Calculations on monoclinic Sr₂LaSbO₆ (P2₁/c) with HSE06 yield a calculated band gap of 5.52 eV.
With r2SCANh, we obtain for tetragonal Ag₂CdSiS₄ (I4̄2m) a volume per atom of 22.3 A^3/atom.
With r2SCANh, we obtain for Mg32Si15As (Im-3m) a calculated band gap of 0.00 eV.
Calculations on trigonal Ag₂SiF₆ (P3̄m1) with G0W0@r2SCAN (with r2SCAN's spin-orbit coupling added) yield a calculated minimum direct band gap (G0W0+SOC) of 6.22 eV and a smallest vertical gap minus band gap by single-shot GW including spin-orbit effects of 0.20 eV.
With r²SCAN, we obtain for a dilute Rh solute in beta-WB (Cmcm) an enthalpy of solution of Rh of 0.26 eV, an enthalpy of dissolution per Rh atom at saturation of 0.76 eV and a volume change per Rh solute atom of -0.3 Å^3.
With r2SCAN+rVV10, we obtain for monoclinic Ta₄MoS₁₀ (Cm) (remark: the magnetic order is undecided) a magnetic moment per atom of 0.13 μB/atom.
With r²SCAN, we obtain for Dy2PtSi3 (Fmmm) a bulk modulus B0 of 120 GPa.
Calculations on the (100) surface of sulvanite-type Cu3NbTe4 (P-43m) with the study of adsorption in HSE06+D4 (starting from r2SCAN's structures) yield a HSE06+D4 adsorption energy of hydrogen of 0.90 eV.
Calculations on the (011) surface of orthorhombic InGaO₂ (Pbca) with r²SCAN yield a VBM depth below vacuum of 4.48 eV.
Calculations on Lu2CdSe4 (Fd-3m) with r²SCAN yield a volume per atom of 27.6 A^3/atom.
With r2SCAN+rVV10, averaged at 300 K, we obtain for CaBiO2Cl (P21/m) a mean hole effective mass mh* of 1.94 m₀.
With r2SCAN, against HSE06's band edges, we obtain for a substitutional Al impurity at the Ta site in rhombohedral Li₈TaNb₇O₂₄ (R3) a donor ionisation energy (EC − ED) of 3.52 eV, an EA − EV of 1.52 eV, a deepest defect energy level (above the VBM or below the CBM, whichever is closer) of 1.52 eV, a defect-related photoluminescence (PL) peak energy of 1.81 eV and a classical capture barrier of 0.56 eV.
Calculations on the (100) surface of Sr3AlHO4 (I4/mcm) with r²SCAN yield a γ_surf of 1.09 J/m^2.
Calculations on a substitutional Hf impurity at the Nb site in orthorhombic YNbO₂(SeO₃)₂ (Cmce) with r2SCAN, against HSE06's band edges yield a donor ionisation energy (EC − ED) of 3.03 eV, an EA − EV of 0.88 eV, a deepest defect energy level (above the VBM or below the CBM, whichever is closer) of 0.88 eV, a defect-related photoluminescence (PL) peak energy of 1.69 eV and a classical capture barrier of 0.57 eV.
Calculations on monoclinic Dy₁₃Tl₂ (C2/m) with r²SCAN (remark: 4f moments left out; the magnetic order is undecided) yield a magnetic moment per atom of 0.01 μB/atom.
Calculations on the F interstitial in moganite-type AlPO₄ (P2/c) with r2SCAN, against HSE06's band edges yield an EA − EV of 2.62 eV and a deepest defect energy level (above the VBM or below the CBM, whichever is closer) of 2.62 eV.